According to RPBE ΔSCF on r2SCAN+rVV10 geometries, a surface Rh atom (bonded to H and 9 Rh; 0.1 Å above the adsorbate-free surface's top heavy atom; one of 2 alike) beside the adsorbed product of the step C5H5* → C5H4* + H* (earlier: Cp is adsorbed alone) on clean Rh(111) (coverage 1.01 per nm²) (remark: its lab check passed, but had no case like this; the product may have lower forms) has a Rh 3d5/2 BE (vs. E_F, one-point calibration to experiment) of 306.79 eV and a Rh 3d5/2 binding energy shift relative to the substrate peak of -0.43 eV.